Simulation summary

We ran rev-vdW-DF2 on an O-atom adlayer on CoAl(110) (Al/Co-terminated) (oxygen coverage 4.4 nm⁻²) (remark: this method missed its lab check on pure metals) and found that its E_ads per O atom vs. gas-phase H₂O − H₂, negative when exothermic is -1.06 eV.